{"formula": "trigonal Al2AsSb", "sg": "P3m1", "case": "under biaxial strain of -2% in the (0001) plane", "xc": "HSE06@PBE", "computed bandgap [eV]": 1.2}
{"formula": "trigonal Al3InN4", "sg": "P3m1", "xc": "PBEsol", "atomic volume [A^3/atom]": 12}
{"formula": "hexagonal InAg4", "sg": "P-6m2", "xc": "PBE", "average DOS within approximately ±0.2 eV of the Fermi level [states/eV per atom]": 0.248}
{"formula": "Be2Ti", "sg": "Fd-3m", "case": "at 9 GPa", "xc": "r2SCAN", "C44 [GPa]": 143.1, "largest local magnetic moment (spin contribution) [μB]": 0.835}